Within rMS-RPBEl, Cd replacing In (CdIn) in cubic InCu6O8 (space group Fm-3m) (substitution level 1/4) (remark: doubtful: it includes the strain energy of another functional's geometry) is found to have a substitutional energy of 2.07 eV.

Cl replacing Si (ClSi) in FeSi-type RuSi (substitution level 1/16) was studied in LAK (remark: doubtful: it includes the strain energy of another functional's geometry), where its substitutional energy equals 4.18 eV.

Within HSE06, Si substituting for Ru in Ru2Al3 (space group I4/mmm) (1 in 10) is found to have a substitutional energy of 2.88 eV.

Ni replacing Fe (NiFe) in monoclinic FeSc3Si3 (space group C2/m) (substitution level 1/6) was studied in mBEEF (remark: doubtful: it includes the strain energy of another functional's geometry), where its substitutional energy equals -0.78 eV.

As replacing Te (AsTe) in rhombohedral MgTe (space group R-3m) (substitution level 1/14) was studied in MS-B86bl (remark: doubtful: it includes the strain energy of another functional's geometry), where its substitutional energy equals 1.87 eV.

Zn replacing Au (ZnAu) (next to 8 Au and 4 Nb) in tetragonal Au3Nb (space group P4/mmm) (substitution level 1/24) was studied in HSE06, where its substitutional energy equals -0.17 eV.

Within r2SCAN, Fe substituting for Ir in Ca4Ir (space group Pm-3m) (1 in 8) (remark: doubtful) is found to have a substitutional energy of 2.17 eV.

Within r2SCAN, O replacing F (OF) in rhombohedral PdSrF6 (space group R-3) (substitution level 1/24) (remark: doubtful: it includes the strain energy of another functional's geometry) is found to have a substitutional energy of 2.88 eV.